GdBiO$_4$ (C2/c) | DFT (PBEsol) | maximum spin magnetic moment on a single atom 6.858 μB
In$_2$V$_2$O$_7$ (C2/m), (110) slab, 15.4 Å film | hybrid DFT (HSE06) (remark: doubtful: the cells may be in different spin or electronic states, so their differences needn't come from the stated change) | maximum spin magnetic moment on a single atom 0.816 μB
RbGeFBr2 (P21/m), neutral Br vacancy, 40-atom cell | DFT (PBEsol) (remark: doubtful: the result may have an error that comes from the set-up or the analysis) | maximum spin magnetic moment on a single atom 0.093 μB
CrAlF$_6$ (R$\bar{3}$), (11$\bar{2}$0) slab, 9.9 Å film | DFT (LDA) | maximum spin magnetic moment on a single atom 2.936 μB
UGa$_3$ (Pm$\bar{3}$m), Cd substitutional on Ga, 1 in 24 | rVV10 (remark: doubtful: the result may have an error that comes from the set-up or the analysis) | maximum spin magnetic moment on a single atom 2.119 μB
TiVRhGa (F-43m) | HISS | maximum spin magnetic moment on a single atom 2.606 μB
BaOsTeO6 (P312) | DFT (LDA) | maximum spin magnetic moment on a single atom 1.369 μB
TiCoPtAl (R3m) | MS0 | maximum spin magnetic moment on a single atom 1.641 μB
Ca2ScOsO6 (P21/c), (010) surface, 11.2 Å film | DFT (r2SCAN) (remark: not the ground state) | maximum spin magnetic moment on a single atom 1.574 μB
Cs4RuO4 (I4/m), (001) surface, 5.9 Å film | PBEsol+SOC (remark: not the ground state) | maximum spin magnetic moment on a single atom 1.261 μB | largest single-atom μ$_{orb}$ (magnitude) 0.006 μB
CrAg$_8$ (I4/mmm), (001) slab, 4.1 Å film | hybrid DFT (HSE06) | maximum spin magnetic moment on a single atom 4.394 μB
MnPt$_2$Se$_6$ (C2/m), sheet, 2 layers | rVV10 | maximum spin magnetic moment on a single atom 3.033 μB
W$_2$MoVTe$_8$ (Imm2) | hybrid DFT (HSE06) (remark: doubtful) | maximum spin magnetic moment on a single atom 1.771 μB
MgMnBi$_2$S$_4$Br$_2$ (C2/m), (110) slab, 11.1 Å film | HISS (remark: not the ground state) | maximum spin magnetic moment on a single atom 4.613 μB
Rb$_3$KS$_2$ (P$\bar{4}$m2), Bi substitutional on S, 1 in 8 | SCAN0 (remark: doubtful: differences from other cells or methods may come from unequal k-meshes, smearings or other settings) | maximum spin magnetic moment on a single atom 0.354 μB
Cs$_2$NpBr$_6$ (Fm$\bar{3}$m), (111) slab, 12.7 Å film | DFT (PBEsol) | maximum spin magnetic moment on a single atom 3.002 μB
TaIrCo$_4$ (F$\bar{4}$3m), neutral Ir vacancy, 24-atom cell | hybrid DFT (HSE06) | maximum spin magnetic moment on a single atom 2.049 μB
KY$_2$MnO$_5$ (Immm) | HISS | maximum spin magnetic moment on a single atom 3.392 μB
GdPdBi, (110) film, about 12 Å thick, with Ce for the outermost Gd | DFT (PBEsol) | maximum spin magnetic moment on a single atom 6.946 μB
Rb$_2$NaMnO$_4$ (P2$_1$/m), (010) slab, 5.9 Å film | DFT (r2SCAN) | maximum spin magnetic moment on a single atom 1.548 μB
InSn11O6F6Br6 (P1) | OFR2 | maximum spin magnetic moment on a single atom 0.409 μB
Zr$_2$TiMnS$_6$ (R3) | hybrid DFT (HSE06) (remark: doubtful) | maximum spin magnetic moment on a single atom 4.280 μB
MnAu$_2$Ag (I$\bar{4}$m2), (100) slab, 4.0 Å film | DFT (r2SCAN) | maximum spin magnetic moment on a single atom 4.518 μB
elpasolite Cs$_2$NaUCl$_6$ | DFT (PBEsol) | maximum spin magnetic moment on a single atom 2.620 μB
RuIr$_2$Co$_9$ (P$\bar{6}$m2), Fe substitutional on Co (site 5 of 5), 11.1% Fe | hybrid DFT (HSE06) | maximum spin magnetic moment on a single atom 3.138 μB
Sr$_3$Ta$_2$O$_8$ (R$\bar{3}$m), neutral Sr vacancy (4-fold site), 52-atom cell | DFT (PBEsol) (remark: doubtful: the cell's symmetry or starting geometry may have kept it from a lower structure) | maximum spin magnetic moment on a single atom 0.337 μB
MnHgC4N4Se4 (P1) | DFT (r2SCAN) | maximum spin magnetic moment on a single atom 4.118 μB
CsKO2 (C2/c), neutral Cs vacancy, 32-atom cell | TASK (remark: doubtful: the cell's symmetry or starting geometry may have kept it from a lower structure) | maximum spin magnetic moment on a single atom 0.146 μB
Sc$_2$Mn$_2$Ga$_2$C (C2/m), (100) slab, 13.0 Å film | DFT (r2SCAN) (remark: doubtful) | maximum spin magnetic moment on a single atom 3.672 μB
Sr2CuB2O6 (P21/c) | mBEEF | maximum spin magnetic moment on a single atom 0.651 μB
FrOsF6 (R-3), (11-20) surface, 4.0 Å film | r2SCAN+D3(BJ)-ATM | maximum spin magnetic moment on a single atom 1.666 μB
RbCrSe$_2$ (P$\bar{3}$m1), (11$\bar{2}$0) slab, 7.6 Å film | DFT (PBEsol) | maximum spin magnetic moment on a single atom 2.826 μB